Calculated properties

Calculations on a sheet of rhombohedral BiI3 [R-3] (1 layer) with PBE0@PBE yield an electron affinity (EA) of 3.38 eV.
With DFT-PBEsol, we obtain for VFe3N [P4/mmm] (remark: doubtful) a V/N of 10.3 Å^3/atom.
Calculations on the (11-20) surface plane of rhombohedral CdHgSSe [R3m] (6.5-Å-thick slab) with DFT-PBE yield an electron affinity (EA) of 4.45 eV.
Calculations on an isolated sheet of hexagonal gallium sulfide (GaS) [P6_3mc] (3L) with PBE+D3(BJ) yield a ⟨dNN⟩ of 2.356 Å, a separation of the outermost nuclei along the surface normal of 20.11 Å and an avg. interlayer spacing of 7.721 Å.
Calculations on the (100) surface plane of monoclinic ordered W0.4Mo0.6 [C2/m] (19.4-Å-thick slab) with DFT-PBE yield a ⟨dNN⟩ of 2.668 Å, a separation of the film's two opposite outermost atomic planes of 17.75 Å and a min. internuclear distance of 2.526 Å.
In experiments on MgO (periclase, Fm-3m), the bulk modulus is 162.8 GPa (298 K, adiabatic, Voigt-Reuss-Hill average). With DFT (LDA), we obtain for zinc-blende MgO an incompressibility of 132 GPa.
With DFT-PBE, we obtain for the (110) surface of PdNiGeSi [Pmm2] (7.1 Å film) a density of states N(E) averaged over approximately EF ± 0.2 eV of 0.404 states/eV per atom.
With DFT-HSE06, we obtain for an isolated sheet of AlB3N4 an electron affinity (EA) of 1.25 eV.
As measured, BaSnS2 (P21/c) has a band gap of 2.4 eV (monoclinic). With DFT (LDA), we obtain for monoclinic barium tin sulfide (BaSnS2) [P2_1/c] a calculated direct band gap of 1.724 eV.
With DFT-PBE, we obtain for the (100) surface plane of tetragonal KHF2 (13.7-Å-thick slab) a valence band maximum below the vacuum level of 8.00 eV.
Calculations on a silicon substitutional on arsenic (SiAs) in cubic NiAsSe [P2_13] (substituted fraction x = 1/8) with DFT-PBE yield a density of states N(E) averaged over approximately EF ± 0.4 eV of 0.478 states/eV per atom.
With DFT-r2SCAN, we obtain for the (101) surface of RuNiSi4 [P4/mmm] (12.8 Å film) (remark: doubtful: it includes the strain energy of another functional's geometry) a surface energy σ of 1.06 J m-2.